Simulation summary

crystal, case, functional, density of states N(E) averaged over approximately EF ± 0.4 eV [states/eV per atom], DOS spin polarization near EF [%], largest on-site spin moment [Bohr magnetons]
rutile-type ruthenium dioxide, "Mn(Ru), 1 in 8", GGA-PBEsol, 0.657, 3.56, 2.199